Formula	Space group	Theory	Result
Rb₃SbCl₆	P2₁/c, no. 14	r²SCAN+rVV10	electric field gradient (EFG) Vzz at antimony nuclei 1.25 ×10²¹ V/m²; EFG asymmetry (Sb) 0.87; magnitude of e²qQ/h at the Sb site 16.5 MHz; highest nuclear quadrupole resonance frequency of antimony 4.45 MHz
Cs₃SnCl₆	P2₁/c, no. 14	r²SCAN+rVV10	electric field gradient (EFG) Vzz at tin nuclei 1.20 ×10²¹ V/m²; EFG asymmetry (Sn) 0.15
Ba₂LaInTe₅	Cmc2₁, no. 36	r²SCAN+rVV10	electric field gradient (EFG) Vzz at lanthanum nuclei 1.66 ×10²¹ V/m²; EFG asymmetry (La) 0.31; magnitude of e²qQ/h at the La site 8.25 MHz; highest nuclear quadrupole resonance frequency of lanthanum 1.75 MHz; electric field gradient (EFG) Vzz at indium nuclei -7.26 ×10²¹ V/m²; EFG asymmetry (In) 0.94
Sc₆Sn₂CN	P4/mmm, no. 123	r²SCAN	electric field gradient (EFG) Vzz at tin nuclei -0.09 ×10²¹ V/m²; EFG asymmetry (Sn) 0.00; electric field gradient (EFG) Vzz at carbon nuclei 0.01 ×10²¹ V/m²; electric field gradient (EFG) Vzz at nitrogen nuclei -0.17 ×10²¹ V/m²; EFG asymmetry (N) 0.00; magnitude of e²qQ/h at the N site 0.082 MHz
MgTi	Cmme, no. 67	r²SCAN	electric field gradient (EFG) Vzz at magnesium nuclei -0.89 ×10²¹ V/m²; EFG asymmetry (Mg) 0.04; magnitude of e²qQ/h at the Mg site 4.29 MHz; highest nuclear quadrupole resonance frequency of magnesium 1.29 MHz; electric field gradient (EFG) Vzz at titanium nuclei -0.62 ×10²¹ V/m²; EFG asymmetry (Ti) 0.19
Na₃Ca₂EuBiSb₂	Amm2, no. 38	r²SCAN+rVV10	electric field gradient (EFG) Vzz at antimony nuclei -2.58 ×10²¹ V/m²; EFG asymmetry (Sb) 0.34; magnitude of e²qQ/h at the Sb site 33.9 MHz; highest nuclear quadrupole resonance frequency of antimony 9.96 MHz
Hg₂BrF₂	P1̄, no. 2	r²SCAN+rVV10	electric field gradient (EFG) Vzz at bromine nuclei 31.3 ×10²¹ V/m²; EFG asymmetry (Br) 0.16; magnitude of e²qQ/h at the Br site 233 MHz; highest nuclear quadrupole resonance frequency of bromine 117 MHz
cesium neodymium tetraphosphate (CsNdP₄O₁₂)	P2₁/c, no. 14	r²SCAN	electric field gradient (EFG) Vzz at cesium nuclei -7.08 ×10²¹ V/m²; EFG asymmetry (Cs) 0.19; magnitude of e²qQ/h at the Cs site 0.587 MHz; highest nuclear quadrupole resonance frequency of cesium 0.125 MHz
Ti₄RhCu	P4/mmm, no. 123	r²SCAN	electric field gradient (EFG) Vzz at rhodium nuclei 0.83 ×10²¹ V/m²; EFG asymmetry (Rh) 0.00; electric field gradient (EFG) Vzz at copper nuclei -4.55 ×10²¹ V/m²; EFG asymmetry (Cu) 0.00; magnitude of e²qQ/h at the Cu site 24.2 MHz; highest nuclear quadrupole resonance frequency of copper 12.1 MHz
IrZnSn	P4/nmm, no. 129	r²SCAN	electric field gradient (EFG) Vzz at zinc nuclei -2.96 ×10²¹ V/m²; EFG asymmetry (Zn) 0.00; magnitude of e²qQ/h at the Zn site 8.74 MHz; highest nuclear quadrupole resonance frequency of zinc 2.62 MHz; electric field gradient (EFG) Vzz at tin nuclei -18.6 ×10²¹ V/m²; EFG asymmetry (Sn) 0.00
Ga₂NpCl₆	P4₂/mnm, no. 136	r²SCAN+U	electric field gradient (EFG) Vzz at gallium nuclei 1.14 ×10²¹ V/m²; EFG asymmetry (Ga) 0.84; magnitude of e²qQ/h at the Ga site 4.71 MHz; highest nuclear quadrupole resonance frequency of gallium 2.62 MHz
MnNbRhSe₄	Cm, no. 8	r²SCAN	electric field gradient (EFG) Vzz at manganese nuclei -3.14 ×10²¹ V/m²; EFG asymmetry (Mn) 0.89; magnitude of e²qQ/h at the Mn site 25.1 MHz; highest nuclear quadrupole resonance frequency of manganese 6.76 MHz; electric field gradient (EFG) Vzz at rhodium nuclei -12.3 ×10²¹ V/m²; EFG asymmetry (Rh) 0.17
Au₅In₂	C2/c, no. 15	r²SCAN	electric field gradient (EFG) Vzz at indium nuclei 4.82 ×10²¹ V/m²; EFG asymmetry (In) 0.88; magnitude of e²qQ/h at the In site 90.0 MHz; highest nuclear quadrupole resonance frequency of indium 14.0 MHz
ScZr₂Zn₉	R3̄m, no. 166	r²SCAN	electric field gradient (EFG) Vzz at scandium nuclei -0.55 ×10²¹ V/m²; EFG asymmetry (Sc) 0.00; magnitude of e²qQ/h at the Sc site 2.92 MHz; highest nuclear quadrupole resonance frequency of scandium 0.625 MHz; electric field gradient (EFG) Vzz at zirconium nuclei 2.42 ×10²¹ V/m²; EFG asymmetry (Zr) 0.00
NaCoNbSe3	P21/m	r²SCAN	electric field gradient (EFG) Vzz at sodium nuclei 0.60 ×10²¹ V/m²; EFG asymmetry (Na) 0.31; magnitude of e²qQ/h at the Na site 1.51 MHz; highest nuclear quadrupole resonance frequency of sodium 0.769 MHz; electric field gradient (EFG) Vzz at cobalt nuclei 5.46 ×10²¹ V/m²; EFG asymmetry (Co) 0.78
K₂TiO₂Se	C2/c, no. 15	r²SCAN	electric field gradient (EFG) Vzz at selenium nuclei -8.53 ×10²¹ V/m²; EFG asymmetry (Se) 0.55